{"formula": "hexagonal lanthana", "case": "Co_La center, net spin moment: 6 μB for charge +2, 5 μB for charge +1", "xc": "HISS", "remark": "the same atoms are lower as another defect; the spin is unsure", "ΔQ (+2/+1) [amu^½ Å]": 3.65, "largest atom displacement on changing charge state, +2/+1 [Å]": 0.26}
{"formula": "4H-silicon carbide", "case": "P_C-P_Si associate, hk pair with h on the C sublattice and k on the Si sublattice, net magnetic moment 1 μB when the charge is +1 and 0 μB when it is 0", "xc": "HSE06", "remark": "one charge is never the lowest (negative U)", "ΔQ (+1/0) [amu^½ Å]": 1.65, "largest atom displacement on changing charge state, +1/0 [Å]": 0.27}
{"formula": "β-Si3N4", "sg": "P63/m", "case": "Ge on Si's site next to Hf on Si's site, net spin 1 μB at charge -1 and 0 μB at charge -2, in a metastable form at charge -2", "xc": "HSE06", "remark": "one charge is never the lowest (negative U)", "ΔQ (-1/-2) [amu^½ Å]": 2.24, "largest atom displacement on changing charge state, -1/-2 [Å]": 0.22}
{"formula": "HfSiO4", "sg": "I41/amd", "case": "Fe on Hf's site, net spin 5 μB at charge -1 and 4 μB at charge -2", "xc": "r2SCAN", "ΔQ (-1/-2) [amu^½ Å]": 1.39, "largest atom displacement on changing charge state, -1/-2 [Å]": 0.08}
{"formula": "diamond-cubic germanium", "sg": "#227", "case": "C_Ge-C_Ge associate, net spin moment: 1 μB for charge -1, 0 μB for charge -2", "xc": "DD-r2SCAN", "remark": "the spin is unsure; the pair isn't bound at some charges", "ΔQ (-1/-2) [amu^½ Å]": 1.44, "largest atom displacement on changing charge state, -1/-2 [Å]": 0.16}
{"formula": "wurtzite aluminum nitride", "case": "Ga_Al-V_Al associate, net spin moment: 3 μB for charge 0, 2 μB for charge -1", "xc": "HISS", "ΔQ (0/-1) [amu^½ Å]": 1.25, "largest atom displacement on changing charge state, 0/-1 [Å]": 0.12}
{"formula": "hexagonal gallium nitride", "case": "Ca_Ga-V_Ga associate, net spin moment: 2 μB for charge -2, 1 μB for charge -3", "xc": "HISS", "remark": "one charge is never the lowest (negative U); the pair isn't bound at some charges", "ΔQ (-2/-3) [amu^½ Å]": 1.75, "largest atom displacement on changing charge state, -2/-3 [Å]": 0.12}
{"formula": "diamond cubic silicon", "case": "Se_Si-Ni_i associate, net spin moment: 1 μB for charge +1, 0 μB for charge 0", "xc": "HSE06", "ΔQ (+1/0) [amu^½ Å]": 1.45, "largest atom displacement on changing charge state, +1/0 [Å]": 0.14}